Relaxed structures from a DFT study of rock-salt MgO with 4 Sc for Mg and 2 Mg vacancies in 16 formula units; lowest arrangement found, stress-free

They can include metastable forms, forms that only their symmetry keeps from distorting, and reference structures, such as a clean host or a free molecule. Many lattices were held, and may come from another functional. Learned potentials proposed many of the starting structures, and made any amorphous part.

A crystal, started in the rock salt structure (10 Mg, 16 O and 4 Sc atoms), loosely relaxed in PBEsol with the lattice free:
30
Lattice="4.2891 4.3139 4.2727 4.2697 4.2894 -4.2288 -4.2707 4.271 -4.2482" pbc="T T T"
O -1.978 6.57 -6.355
O 0.042 8.582 -6.382
O 2.008 6.436 -6.349
O 2.131 8.578 -4.292
O -2.149 4.274 -4.169
O 0.013 6.421 -4.228
Mg 2.171 6.453 -4.219
Mg 4.287 8.514 -4.153
O 4.273 6.43 -4.113
Sc -2.084 4.193 -2.115
Mg 2.132 4.275 -2.079
O -0.018 4.385 -2.112
O 2.127 6.288 -2.105
O -2.104 6.372 -2.095
Sc 0.076 6.441 -2.134
Mg 4.223 6.512 -2.096
O 4.419 8.581 -2.095
Mg 4.283 10.658 -2.066
Mg 2.113 2.163 -0.106
O 4.286 6.441 -0.083
Mg 4.247 8.562 -0.052
O 2.148 4.295 0.015
Mg 2.216 6.42 0.027
O 0.005 6.456 0.005
O 6.439 8.577 0.043
Mg 4.254 4.331 0.082
Sc 6.311 6.38 0.244
O 4.124 4.175 2.148
Mg 2.133 4.347 2.117
Sc 4.341 4.428 4.135

A crystal, started in the rock salt structure (Mg5Sc2O8), loosely relaxed in PBEsol with the lattice free:
{"group": "Cm", "cell": {"a": 8.461, "b": 12.12, "c": 7.383, "beta": 124.57}, "sites": [["Mg", "2a", 0.2648, 0, 0.7568], ["Mg", "2a", 0.4959, 0.5, 0.2474], ["Mg", "4b", 0.1242, 0.1311, 0.0042], ["Mg", "4b", 0.2564, 0.2477, 0.7655], ["Mg", "4b", 0.3729, 0.1256, 0.5055], ["Mg", "4b", 0.4915, 0.2521, 0.238], ["O", "2a", 0.2497, 0, 0.248], ["O", "2a", 0.2615, 0.5, 0.2806], ["O", "2a", 0.4794, 0, 0.7151], ["O", "2a", 0.4942, 0.5, 0.7466], ["O", "4b", 0.1224, 0.1251, 0.5002], ["O", "4b", 0.1236, 0.3767, 0.5007], ["O", "4b", 0.2575, 0.2429, 0.2697], ["O", "4b", 0.3606, 0.1243, 0.0019], ["O", "4b", 0.386, 0.3758, 0.0019], ["O", "4b", 0.4927, 0.257, 0.7401], ["Sc", "2a", 0.237, 0.5, 0.777], ["Sc", "2a", 0.4941, 0, 0.2277], ["Sc", "4b", 0.3728, 0.3702, 0.4952]]}

A crystal, started in the rock salt structure (Mg5Sc2O8), loosely relaxed in PBEsol with the lattice free:
{"group": "Fmm2", "cell": {"a": 12.036, "b": 12.12, "c": 8.56}, "sites": [["Mg", "8c", 0, 0.1176, 0.395], ["Mg", "16e", 0.1278, 0.2472, 0.6225], ["Mg", "16e", 0.2467, 0.1244, 0.3751], ["O", "8c", 0, 0.1203, 0.119], ["O", "8c", 0, 0.1444, 0.6263], ["O", "8d", 0.1239, 0, 0.8825], ["O", "8d", 0.1254, 0, 0.3636], ["O", "16e", 0.1248, 0.2491, 0.8739], ["O", "16e", 0.2416, 0.1319, 0.1237], ["Sc", "8c", 0, 0.1249, 0.8535], ["Sc", "8d", 0.1338, 0, 0.1265]]}

A crystal, started in the rock salt structure (Mg5Sc2O8), loosely relaxed in PBEsol with the lattice free:
{"group": "Fmm2", "cell": {"a": 8.457, "b": 12.123, "c": 12.151}, "sites": [["Mg", "8b", 0.25, 0.25, 0.0062], ["Mg", "8b", 0.25, 0.25, 0.2425], ["Mg", "8c", 0, 0.1257, 0.8748], ["Mg", "8c", 0, 0.1307, 0.6282], ["Mg", "8d", 0.2478, 0, 0.2478], ["O", "4a", 0, 0, 0.2657], ["O", "4a", 0, 0, 0.4986], ["O", "4a", 0, 0, 0.7496], ["O", "4a", 0, 0, 0.9824], ["O", "8c", 0, 0.2427, 0.4938], ["O", "8c", 0, 0.243, 0.7582], ["O", "16e", 0.2375, 0.124, 0.6252], ["O", "16e", 0.2498, 0.124, 0.877], ["Sc", "8c", 0, 0.1293, 0.3691], ["Sc", "8d", 0.232, 0, 0.0124]]}

A crystal, started in the rock salt structure (10 Mg, 16 O and 4 Sc atoms), loosely relaxed in PBEsol with the lattice free:
30
Lattice="4.2585 4.2358 4.2891 4.241 4.2614 -4.2972 -4.2783 4.2812 -4.3148" pbc="T T T"
O 2.084 6.421 -6.438
O 1.953 8.525 -4.452
O 4.222 6.285 -4.305
O -0.017 6.401 -4.334
Mg 2.086 10.598 -4.313
O 4.215 10.759 -4.312
O -2.156 4.28 -4.192
O 2.112 4.3 -4.247
Sc 2.184 6.537 -4.225
O -0.022 4.275 -2.288
Sc 4.148 10.428 -2.274
O 2.116 2.212 -2.156
O 4.226 4.241 -2.164
Sc -2.107 4.307 -2.167
O 2.109 6.315 -2.165
O 6.366 6.377 -2.153
Mg 4.228 6.51 -2.165
Sc 2.051 4.262 -2.076
Mg -0.007 6.482 -2.12
O 4.398 8.508 -2.018
Mg 2.106 6.418 -0.066
Mg 0.012 8.519 -0.107
Mg 2.068 2.118 -0.018
O 2.228 4.258 -0.035
O 4.238 6.382 -0.007
Mg 4.212 8.487 -0.038
Mg 4.24 4.272 0.065
Mg 2.124 4.223 2.086
O 4.103 4.241 2.138
Mg 4.293 6.276 2.135

A crystal, started in the rock salt structure (Mg5Sc2O8), relaxed in PBEsol with the lattice free:
{"group": "C2/m", "cell": {"a": 8.544, "b": 12.038, "c": 7.383, "beta": 124.91}, "sites": [["Mg", "4i", 0.1373, 0, 0.7471], ["Mg", "8j", 0.1264, 0.2475, 0.7499], ["Mg", "8j", 0.2493, 0.1274, 0.5057], ["O", "4h", 0, 0.1255, 0.5], ["O", "4h", 0, 0.3769, 0.5], ["O", "4i", 0.1226, 0, 0.2402], ["O", "4i", 0.1445, 0.5, 0.2869], ["O", "8j", 0.1316, 0.2416, 0.2638], ["O", "8j", 0.2412, 0.125, 0.0005], ["Sc", "4g", 0, 0.1341, 0], ["Sc", "4i", 0.1072, 0.5, 0.7662]]}

A crystal, started in the rock salt structure (Mg5Sc2O8), relaxed in r2SCAN+rVV10 with the lattice free:
{"group": "C2/m", "cell": {"a": 8.518, "b": 11.993, "c": 7.354, "beta": 124.79}, "sites": [["Mg", "4i", 0.1359, 0, 0.746], ["Mg", "8j", 0.1261, 0.2474, 0.7491], ["Mg", "8j", 0.249, 0.1275, 0.506], ["O", "4h", 0, 0.1255, 0.5], ["O", "4h", 0, 0.3762, 0.5], ["O", "4i", 0.1226, 0, 0.2416], ["O", "4i", 0.1463, 0.5, 0.2872], ["O", "8j", 0.1323, 0.2421, 0.2652], ["O", "8j", 0.2411, 0.1257, 0.9991], ["Sc", "4g", 0, 0.1349, 0], ["Sc", "4i", 0.1064, 0.5, 0.7675]]}

A crystal, started in the rock salt structure (Mg5Sc2O8), relaxed in LDA with the lattice free:
{"group": "C2/m", "cell": {"a": 8.45, "b": 11.904, "c": 7.297, "beta": 124.85}, "sites": [["Mg", "4i", 0.1365, 0, 0.747], ["Mg", "8j", 0.1262, 0.2476, 0.7497], ["Mg", "8j", 0.2493, 0.1274, 0.506], ["O", "4h", 0, 0.1255, 0.5], ["O", "4h", 0, 0.3766, 0.5], ["O", "4i", 0.1229, 0, 0.241], ["O", "4i", 0.145, 0.5, 0.2863], ["O", "8j", 0.1319, 0.242, 0.2643], ["O", "8j", 0.2413, 0.1253, 0.9998], ["Sc", "4g", 0, 0.1345, 0], ["Sc", "4i", 0.1072, 0.5, 0.7667]]}
